Computed values

When the point defect V_N⁰ (next to 3 Hf and 3 Y) in Y2HfN3 (space group P-3m1, trigonal) (supercell size: 24 atoms) is calculated with MS-B86bl, the N(E) within ~0.4 eV of E_F is 0.224 states/eV per atom. We ran DFT (PBEsol) on La2Rh3AuSb4 (space group P-4m2, tetragonal) and found that its N(E) within ~0.4 eV of E_F is 0.490 states/eV per atom. When ScTi7In2C4P2 (space group Aem2, orthorhombic) (distant dopant pair) is calculated with r2SCAN meta-GGA, the N(E) within ~0.4 eV of E_F is 0.476 states/eV per atom. When the point defect P_Se⁰ in Ti4C2PSe (space group P-6m2, hexagonal) (supercell size: 32 atoms) is calculated with DFT-LDA, the N(E) within ~0.4 eV of E_F is 0.471 states/eV per atom. When Y3Pd2Al7 (space group R-3m, rhombohedral) is calculated with DFT (PBEsol), the N(E) within ~0.4 eV of E_F is 0.491 states/eV per atom, the Hill-averaged shear modulus G_H is 64.04 GPa, the Hill Young's modulus E_H is 158.1 GPa, the elastic constant C11 is 177.4 GPa, the elastic constant C12 is 51.21 GPa and the elastic constant C13 is 59.64 GPa. When the point defect V_Se⁰ (next to 3 Li, 2 Mn and 1 Sc) in Li2ScMnSe4 (space group P2/m, monoclinic) (supercell size: 32 atoms) is calculated with r²SCAN+rVV10, the N(E) within ~0.4 eV of E_F is 0.144 states/eV per atom, the spin polarization around the Fermi energy is 99.35 %, the total spin moment per cell is 18 μ_B and the largest local magnetic moment (spin contribution) is 4.438 μ_B. When Ti3Ir2Zn3 (space group P-62m) is calculated with DFT (PBEsol), the N(E) within ~0.4 eV of E_F is 0.627 states/eV per atom. When the point defect Ti_Al⁰ (next to 8 Al and 4 Mo) in Ti2MoAl5 (space group P4/mmm, tetragonal) (supercell size: 32 atoms) is calculated with HISS, the N(E) within ~0.4 eV of E_F is 0.320 states/eV per atom. When the point defect Al_Zr⁰ in Zr3IrRhNiAl3 (space group P3, trigonal) (supercell size: 27 atoms) is calculated with DFT (PBEsol), the N(E) within ~0.4 eV of E_F is 0.547 states/eV per atom. We ran rev-vdW-DF2 on Te substituting for Se (site 2 of 2) in Ba4Se2IBr (space group P2/m) (1 in 8) and found that its N(E) within ~0.4 eV of E_F is 0.495 states/eV per atom. When VAu15Cu16 (space group I4/mmm) is calculated with DFT (PBEsol), the N(E) within ~0.4 eV of E_F is 0.371 states/eV per atom, the spin polarization around the Fermi energy is 10.37 % and the largest local magnetic moment (spin contribution) is 2.017 μ_B. When the point defect Ca_Y in YRuCu (space group C2/m, monoclinic) (1/12 substitution) is calculated with r²SCAN+SOC, the N(E) within ~0.4 eV of E_F is 0.600 states/eV per atom.